Computed values

Q: What does BEEF-vdW give for triclinic Cu₂C₄N₂H₄IBr (P1)?
A: The energy relative to the composition-weighted average of CuC₂NH₂Br and CuC₂NH₂I in their P1̄ forms is 1.982 meV per atom.